First-principles data

a-Al2O3 (7.2 OH/nm²), surface Al atom (bonded to 4 O, and to F of the adsorbate; 1.1 Å below the adsorbate-free surface's top heavy atom) beside reacted HF (split into F (on Al) and H (on O)), coverage 0.90 per nm²; PBEsol ΔSCF on r²SCAN+rVV10 geometries (remark: its lab check passed, but had no case like this; one small patch, and a learned potential made the glass; the surface is metastable, as it has a lower form; other products may be lower); EB(Al 2p3/2) − EB(substrate Al 2p3/2): 0.77 eV